DFT results

## Heusler Ni2TiGa [Fm-3m]
r2SCAN results
vib. free energy (50 K): 32 meV atom⁻¹
vib. free energy (100 K): 29 meV atom⁻¹
vib. free energy (200 K): 11 meV atom⁻¹
vib. free energy (298 K): -17 meV atom⁻¹
vib. free energy (600 K): -147 meV atom⁻¹
vib. free energy (1000 K): -379 meV atom⁻¹

## cubic gallium aluminum phosphide (Ga₃AlP₄) [No. 215]
r2SCAN results
vib. free energy (50 K): 49 meV atom⁻¹
vib. free energy (100 K): 47 meV atom⁻¹
vib. free energy (200 K): 35 meV atom⁻¹
vib. free energy (298 K): 14 meV atom⁻¹
vib. free energy (600 K): -89 meV atom⁻¹
vib. free energy (1000 K): -284 meV atom⁻¹

## triclinic PtSi₃P₂ [No. 1]
r2SCAN results
vib. free energy (50 K): 58 meV atom⁻¹
vib. free energy (100 K): 56 meV atom⁻¹
vib. free energy (200 K): 47 meV atom⁻¹
vib. free energy (298 K): 30 meV atom⁻¹
vib. free energy (600 K): -61 meV atom⁻¹
vib. free energy (1000 K): -238 meV atom⁻¹

## cubic Na₄Ga₃Ge₃O₁₂I [No. 218]
r2SCAN results
vib. free energy (50 K): 65 meV atom⁻¹
vib. free energy (100 K): 63 meV atom⁻¹
vib. free energy (200 K): 50 meV atom⁻¹
vib. free energy (298 K): 30 meV atom⁻¹
vib. free energy (600 K): -67 meV atom⁻¹
vib. free energy (1000 K): -252 meV atom⁻¹